polar orthorhombic (Pca21) ZrO2 with Y on 12.5% of the cation sites and compensating vacancies on 3.12% of the O sites, with the dopants filling adjacent cation planes in turn, normal to the polar phase's b axis, stress-free, Zr28Y4O62 cell, single domain, axis 1 the long one and 3 along the polarization as counted from fluorite by DFT-r2SCAN (remark: not checked against measurements; the polar phase is strongly distorted; functionals disagree widely) -> d33 0.2 pm/V, substrate-clamped piezoelectric response d33,f along c -0.91 pm/V
Si-terminated TaSi2(10-12) with one Ta atom 1.2 Å below the surface replaced by Cu by rev-vdW-DF2 -> h_Cu above the clean-surface top atomic plane -1.43 Å, Cu displacement from the ideal lattice site 0.29 Å, shortest d(Cu–Si) 2.45 Å, Bader charge on Cu -0.10 e, Δr_max (host atoms) 0.63 Å
ruthenium aluminide (RuAl) [Pm-3m], S_i center, most stable site, S next to 2 Al and 4 Ru, S taken from S2 gas by PBEsol on rescaled r2SCAN geometries (remark: not checked against measurements) -> E_sol (no ZPE) 1.87 eV, ZPE-corrected solution energy (ZPE from r2SCAN) 1.93 eV
α-alumina, Se_O center, neutral, 1e20 defects/cm³, 300 K, relaxation-time approximation by PBEsol (partly with r2SCAN force constants) + T-matrix and Boltzmann transport (remark: the same calculation in r2SCAN missed its lab check) -> frequency below which phonons contribute 50% of κ_L 4.2 THz, phonon mean-free-path threshold below which 50% of heat conduction occurs 41 nm
amorphous SiO2 slab bearing 4.1 OH per square nanometer of surface, band of the Si-O stretch of OH bonded to Si (mixed with the motion of the slab's own bonds; the higher in wavenumber of 2 such; 2 modes per cell) at the reacting site before the step O-H* + O-Hf(C5H5)(NMe2)2* → (O)2Hf(C5H5)(NMe2)* + HNMe2 (earlier: HfCp(NMe2)3 binds at O-H and loses NMe2 as HNMe2), 1.5 nm² cell by r2SCAN+rVV10 (remark: such values missed their lab check in r2SCAN+rVV10; one small patch, and a learned potential made the glass) -> intensity-weighted harmonic frequency ΣI_iω_i/ΣI_i 1002 cm^-1, ν̃_harm with H replaced by ²H 1007 cm^-1
diffusion of the Co vacancy in bulk fluorite CoSi2 by DFT-r2SCAN (remark: not checked against measurements) -> barrier to migration 2.63 eV
amorphous InGaZnO4 (cooled at 3 K/ps), Zn atom (bonded to 3 O and 1 H; to 4 O without the defect; 1.76 Å from the defect) at an O vacancy holding one H (charge +1; as H on metal; the missing O was bonded to 2 In, 1 Ga and 1 Zn; nearest metals Ga at 1.6 Å, Zn at 2.0 Å, In at 2.2 Å, In at 2.6 Å and Zn at 3.3 Å) by HSE06 on r2SCAN geometries (remark: such values missed their lab check; a learned potential made the glass) -> ⁶⁷Zn quadrupole coupling constant (C_Q) -31.1 MHz
HfO2/SiO2 on Si(001), O atom (bonded to 2 Si at 1.65 to 1.66 Å with an angle of 138°; 2.3 Å from the defect's centre; 0.1 Å into the Si from the Si/SiO2 interface at the channel's upper face) at a Si dangling bond (backed by two Si and one O) with added Cl (charge 0; 0.2 Å into the Si from the Si/SiO2 interface at the channel's upper face) in a stack by r2SCAN ΔSCF on HSE06 geometries (remark: atoms' shifts narrowly missed their lab check; one small model of the interface; includes this model's interface dipole) -> O 1s binding energy shift with respect to the average peak position within the amorphous SiO2 on top of the channel without the defect -0.82 eV
a parallel bilayer of ZrSe2 on GaSe in AbbA AbC stacking, sites lettered from the bottom, anions in capitals, strained to a common lattice by HSE06-D3(BJ) on r2SCAN+rVV10 geometries (remark: not checked against measurements) -> electrostatic potential difference (vacuum above minus vacuum below) -115.5 mV
aqueous Ge–H oxidation of Ge, modeled by the cluster GeH(GeH3)2-H, with HO2⁻ as the oxidizing agent, 2 further explicit waters, etchant at 1 mol/L, one-step oxidation by ωB97M-V/SMD//B3LYP-D4 (remark: this method missed its lab check; probably too high, as this functional overestimates saddles with a long O-O bond) -> electronic energy of the transition state relative to the separated reactants (Ge-O forms, H-O forms, Ge-H breaks and O-O breaks) 92.4 kJ/mol
isolated neutral Se–Os atom pair, lowest electronic state found, head-on collision, by centre-of-mass energy by scalar-relativistic Hartree-Fock (remark: not checked against measurements; lacks spin-orbit coupling, which matters here) -> closest-approach distance at 1 eV 1.885 Å, closest-approach distance at 3 eV 1.812 Å, closest-approach distance at 10 eV 1.642 Å, closest-approach distance at 30 eV 1.423 Å, closest-approach distance at 100 eV 1.161 Å
solution equilibrium Cl^- + [IrCl5(H2O)]^2- <=> [IrCl6]^3- + H2O with water as the solvent by r2SCAN-D4/SMD//B3LYP-D4 with 12 explicit outer waters (remark: the same calculation in ωB97M-V/SMD missed its lab check; the method's mean absolute error on like measurements is 1.9 log units) -> log₁₀ K_bind (25 °C) -7.5
the gas-phase dissociation Mg(allyl) → Mg + allyl by PBE0-D3(BJ)//ωB97X-D3(BJ) (remark: not checked against measurements) -> D_0 0.64 eV
amorphous multicomponent oxide with In, Ga and Zn cations in a mole ratio of 1:1:4, O vacancy holding two H (charge +1; as two H on metals; the missing O was bonded to 2 In and 2 Zn; nearest metals Zn at 2.0 Å, In at 2.0 Å, Zn at 2.2 Å, In at 2.9 Å and Ga at 3.0 Å) by DFT-r2SCAN (remark: not checked against measurements; a learned potential made the glass; the structure isn't a minimum in HSE06; this form is never the stable one in HSE06) -> square root of the second central moment of the full EPR spectrum due to In, Ga and H hyperfine interactions 16.5 mT, rms EPR linewidth ΔB_rms (whole pattern, In, Ga and H hyperfine structure, top-contributing nucleus left out) 10.1 mT, spin participation ratio (as a fraction of a cell of about 160 atoms) 0.050
the gas-phase dissociative electron attachment e⁻ + W(CF3)F5 → W(CF3)F4⁻ + F by B2GP-PLYP-D3(BJ)//ωB97X-D3(BJ) (remark: not checked against measurements) -> thermodynamic threshold energy at 0 K 1.47 eV
adsorption system of SiH2Cl2 on hydroxylated TiO2(001) (anatase), 4.7 terminal OH nm^-2, coverage 0.78 per nm², intact by r2SCAN+rVV10 (remark: partly dissociated, with a bond stretched by over 18%; the real surface's reconstruction is left out) -> adsorption-induced deformation energy of the surface 1.88 eV, ΔE_def of the adsorbate 2.69 eV, interaction energy of the strained adsorbate and surface in the distortion/interaction analysis -5.39 eV, dispersion component of the adsorption energy from the nonlocal correlation functional -0.40 eV, ΔZPE_ads 0.05 eV, maximum adsorbate vibrational wavenumber (harmonic approximation) 2297 cm^-1
a single Cu adatom on Mo(110) with Bi in a quarter of its top layer by transition-state theory on r2SCAN+rVV10 (remark: not checked against measurements; the added element's arrangement is assumed) -> per-path rate constant for hopping in the lowest-barrier direction at 25 °C 0.77 s⁻¹, per-path rate constant for hopping in the lowest-barrier direction at 100 °C 330 s⁻¹, per-path rate constant for hopping in the lowest-barrier direction at 250 °C 320000 s⁻¹, per-path rate constant for hopping in the lowest-barrier direction at 400 °C 1.5e+07 s⁻¹
baddeleyite-type hafnium oxide, Ti_i center, net spin 1 μB at charge +3 and 0 μB at charge +2 by HISS (remark: the spin is unsure; a lower electronic state was found; such barriers missed their lab check, and real ones can be far lower) -> classical barrier to electron trapping by the defect in charge state +3, from configuration-coordinate curves 0.79 eV, Marcus barrier for electron capture in charge state +3 0.70 eV
the gas-phase reaction ZnBr → Zn + Br by a collision-limit estimate on ωB97M(2)//PBE0-D3(BJ) (remark: not checked against measurements) -> upper bound on log10(k∞/s⁻¹) at 200 °C -4.0, upper bound on log10(k∞/s⁻¹) at 300 °C -0.8, upper bound on log10(k∞/s⁻¹) at 400 °C 1.3
tetragonal (P42/nmc) ZrO2 with Si on 6.25% of the cation sites, with the dopants filling adjacent cation planes in turn, normal to the polar phase's b axis, stress-free, Zr30Si2O64 cell by DFT-HSE06 (remark: not checked against measurements) -> calculated energy gap (counting any defect levels) 5.81 eV
Ir(111), with a quarter layer of O in fcc hollows (2×2), O atom (bonded to H and C, and to Ir of the surface; donating an H bond to O) of intact adsorbed MeOH, coverage 0.98 per nm² by r2SCAN on r2SCAN+rVV10 geometries -> initial-state Bader charge of O (no core hole) -1.16 e, atoms-in-molecules (AIM) charge on O with the core vacancy present and its charge counted -0.77 e, change in adsorbate Bader electron population from the ground state to the core-hole state (overestimates electron transfer) 0.33
amorphous multicomponent oxide with In, Ga and Zn cations in a mole ratio of 2:1:2, O atom (bonded to 2 In, 1 Ga and 1 Zn; 3.57 Å from the defect) at an O vacancy (charge +2; the missing O was bonded to 2 In and 2 Zn; nearest metals Zn at 1.8 Å, In at 2.3 Å, Zn at 2.9 Å, In at 2.9 Å and Zn at 3.2 Å) by LAK on r2SCAN geometries (remark: such values missed their lab check; a learned potential made the glass) -> ¹⁷O QCC (C_Q) -3.71 MHz
Sc-site Al at the coincidence interface of Al3Sc(111) on O-terminated α-quartz SiO2(0001), one antisite atom per 0.87 nm², matched at 3:4 surface cells, rotated by 30°, SiO2 strained by 1.7% and 1.7% by DFT-r2SCAN (remark: this method missed its lab check; an idealized interface, with no sites tried inside the SiO2; the partner has distorted; a lower structure may exist; the conductor would break within itself first; the fracture surfaces are metastable; the bare oxygen-rich face may have a lower form) -> Rice–Wang ΔW_sep per antisite atom (Al3Sc fracture surface, < 0 embrittling) -0.54 eV, change in the ideal work of separation per unit area, antisite on the Al3Sc fracture surface -0.10 J/m^2
electron-induced dipolar dissociation of gaseous SiCl2(OH)2 into Cl⁻ and SiCl(OH)2⁺ by CCSD(T)//ωB97X-D3(BJ) (remark: not checked against measurements) -> thermodynamic threshold energy at 0 K 8.53 eV
calcium interstitial in amorphous SiO2, charge 0, mean over cells' lowest sites by DFT-r2SCAN (remark: this method missed its lab check; a learned potential made the glass) -> d_NN of Ca 2.05 Å
amorphous Ga2O3, Ga atom (bonded to 4 O and 1 H; to 5 O without the defect; 2.01 Å from the defect) at an O vacancy holding one H (charge +1; as H on metal; the missing O was bonded to 3 Ga; nearest metals Ga at 1.7 Å, Ga at 2.0 Å, Ga at 2.0 Å, Ga at 2.9 Å and Ga at 3.1 Å) by LAK on r2SCAN geometries (remark: such values missed their lab check; a learned potential made the glass) -> C_Q(⁷¹Ga) 14.3 MHz
tantalum nitride (TaN) [P-6m2], freestanding 0.72-nm-thick (0001)-oriented thin film, 5 atomic layers, both faces Ta-terminated, with 6.7 N atoms/nm² adsorbed in an ordered layer on the top face by DFT-r2SCAN (remark: this method missed its lab check on elements' work functions) -> electron work function W, mean of the top and bottom sides 5.37 eV
rock-salt TiC Σ3 (55-1)/(117)[1-10] asymmetric tilt grain boundary by DFT-r2SCAN (remark: not checked against measurements) -> ideal work of separation referenced to relaxed pristine surfaces 4.94 J/m^2, bulk W_sep on the GB planes 7.02 J/m^2
interstitial H in amorphous In-Ga-Zn oxide (In:Ga:Zn = 2:1:3), mean over samples by HISS + transition-state theory with r2SCAN prefactors (remark: a learned potential made the glass; the activation energy is too high, to judge by measurements) -> log10 defect diffusivity (cm²/s), 100 °C, E_F at conduction band minimum, trapping at q = -1 -20.2, log10 defect diffusivity (cm²/s), 200 °C, E_F at conduction band minimum, trapping at q = -1 -16.2, log10 defect diffusivity (cm²/s), 300 °C, E_F at conduction band minimum, trapping at q = -1 -13.5, log10 defect diffusivity (cm²/s), 400 °C, E_F at conduction band minimum, trapping at q = -1 -11.7
Al-rich antiphase boundary on (1 1 1) with displacement vector 1/2[1 0 0] in fluorite PtAl2 by DFT-r2SCAN (remark: not checked against measurements) -> antiphase boundary (APB) energy in equilibrium with elemental Al 0.637 J/m^2
single Rh vacancy on Al-terminated RhAl(100) (CsCl type), ideal cut, lowest-energy termination by RPBE (remark: the same calculation in r2SCAN missed its lab check on pure metals' adatoms; uses lower magnetic states in which it wasn't relaxed; this ideal face wouldn't be stable in equilibrium) -> saddle-point energy for migration relative to the initial site 0.94 eV
individual W atom on free-standing graphene with a pore-6 defect (six atoms of one ring removed), its 6 edge atoms each decorated with a single F by RPBE on r2SCAN+rVV10 geometries (remark: not checked against measurements; a trap on the path costs more to leave; the highest hop lies on one face, not in the crossing; assumes that the spin changes freely) -> trans-sheet penetration energy barrier measured from the as-landed position 1.81 eV